First-principles data

When rutile (titania) (+1.8% shear deformation between [110] and [001]) is calculated with Buckingham (force field), the strain energy Es is 1.257 meV per atom and the shear stress σs is 2.209 GPa.
When Pb₂SSe₂Sn (P3̄m1, no. 164) (biaxial ε∥ = -2%, (101̄0) plane) is calculated with r2SCAN meta-GGA, the strain energy Es is 6.411 meV per atom and the mean in-plane stress σ∥ (positive = tensile) is -1.877 GPa.
We ran DFT (PBEsol) on ilmenite-type LN (+4.5% shear deformation between [11̄00] and [112̄0]) and found that its strain energy Es is 3.836 meV per atom and its shear stress σs is 2.458 GPa.
We ran r2SCAN meta-GGA on AlBN2 (R3m) (+0.8% uniaxial strain along [0001]) and found that its strain energy Es is 1.027 meV per atom and its uniaxial stress (tension positive) is 5.312 GPa.
When ordered In₀.₅Al₀.₅N (Pmc2₁, no. 26) (biaxial ε∥ = -1.6%, (010) plane) is calculated with r2SCAN-L, the strain energy Es is 6.989 meV per atom and the mean in-plane stress σ∥ (positive = tensile) is -5.100 GPa.
When Ga₂GeTe (I4̄2d, no. 122) (biaxially strained by +3% in the (001) plane, cell otherwise fixed) is calculated with r2SCAN meta-GGA, the strain energy Es is 16.84 meV per atom and the mean in-plane stress σ∥ (positive = tensile) is 3.162 GPa.
We ran r2SCAN meta-GGA on B₂GaP₃ (P3m1, no. 156) (biaxial ε∥ = -0.8%, (0001) plane) and found that its strain energy Es is 1.827 meV per atom and its mean in-plane stress σ∥ (positive = tensile) is -2.499 GPa.
When Mg₆O₃SSe₂ (P1, no. 1) (biaxial ε∥ = +1%, (100) plane) is calculated with SevenNet-0 (machine-learned potential), the strain energy Es is 1.385 meV per atom and the mean in-plane stress σ∥ (positive = tensile) is 1.221 GPa.
When ordered In₀.₂₅Al₀.₂₅Ga₀.₅Te₀.₂₅Se₀.₇₅ (Cm, no. 8) (biaxial ε∥ = -0.8%, (100) plane) is calculated with DFT-LDA, the strain energy Es is 1.036 meV per atom and the mean in-plane stress σ∥ (positive = tensile) is -0.792 GPa.
We ran MACE-MPA-0 (machine-learned potential) on Tl3VO4 (Imm2) (+1.5% uniaxial strain along [100], other dimensions held) and found that its strain energy Es is 0.845 meV per atom and its uniaxial stress (tension positive) is 0.811 GPa.
When ordered Ga₀.₅Al₀.₅N (P4/mmm, no. 123) (+3% strain applied along the [100] axis) is calculated with N12, the strain energy Es is 10.25 meV per atom and the uniaxial stress (tension positive) is 12.47 GPa.
When wurtzite boron arsenide (P6₃mc, no. 186) (biaxial ε∥ = -0.5%, (101̄0) plane) is calculated with GFN1-xTB (tight binding), the strain energy Es is 0.827 meV per atom and the mean in-plane stress σ∥ (positive = tensile) is -2.044 GPa.
We ran r2SCAN+D3(BJ) on Se₅Zr (Cmcm, no. 63) (-0.8% strain applied along the [001] axis) and found that its strain energy Es is 0.379 meV per atom and its uniaxial stress (tension positive) is -0.591 GPa.
When MgZn4SeTe4 (Imm2) (+2.4% uniaxial strain along [001]) is calculated with r2SCAN meta-GGA, the strain energy Es is 2.121 meV per atom and the uniaxial stress (tension positive) is 1.027 GPa.
We ran DFT (PBEsol) on HgTe₃Zn₂ (P3m1, no. 156) (+1.2% shear deformation between [11̄00] and [112̄0]) and found that its strain energy Es is 0.289 meV per atom and its shear stress σs is 0.257 GPa.
We ran PET-OMAD-S (machine-learned potential) on BaPdZn₂ (R3̄m, no. 166) (biaxially strained by +3.6% in the (0001) plane, cell otherwise fixed) and found that its strain energy Es is 29.30 meV per atom and its mean in-plane stress σ∥ (positive = tensile) is 5.120 GPa.